Simulation summary

- purple plague (AuAl2): GW (G₀W₀@PBE) density of states within about 0.2 eV of the Fermi energy 0.296 states/eV per atom, average Fermi velocity 11.12 10⁵ m/s
- Lu4Ir2AgAuC2 [I4/mmm]: MVS density of states within about 0.2 eV of the Fermi energy 0.238 states/eV per atom
- SnGe3C2 [P3m1], at a pressure of 5 GPa: rSCAN density of states within about 0.2 eV of the Fermi energy 0.127 states/eV per atom
- ZnNbF6 [P312], at a pressure of 15 GPa: PBEsol density of states within about 0.2 eV of the Fermi energy 1.131 states/eV per atom
- RhSn2 [Fm-3m]: HISS density of states within about 0.2 eV of the Fermi energy 0.296 states/eV per atom, average Fermi velocity 10.47 10⁵ m/s, modulus of rigidity (Hill average) 34.05 GPa, E_VRH 93.62 GPa, second-order elastic constant C11 174.5 GPa, second-order elastic constant C12 99.70 GPa
- IrCoAl2 [Fm-3m]: HSE06 density of states within about 0.2 eV of the Fermi energy 0.235 states/eV per atom, average Fermi velocity 4.194 10⁵ m/s
- Nb4B2SnTe [P-6m2], [11-20] axis strained uniaxially by -1.2%: r2SCAN+SOC density of states within about 0.2 eV of the Fermi energy 0.388 states/eV per atom, E_strained − E_unstrained 1.393 meV/atom, uniaxial stress σ (positive in tension) -2.348 GPa
- Co3TlAl2 [P4/mmm]: HSE06 density of states within about 0.2 eV of the Fermi energy 0.241 states/eV per atom, modulus of rigidity (Hill average) 93.52 GPa, E_VRH 236.7 GPa, second-order elastic constant C11 322.5 GPa, second-order elastic constant C12 91.07 GPa, second-order elastic constant C13 106.4 GPa